Simulation summary

According to DD-r²SCANH with spin-orbit coupling, AlSiTe3 (space group #162) has a DD-r2SCANH minimum direct gap minus fundamental gap of 0.14 eV.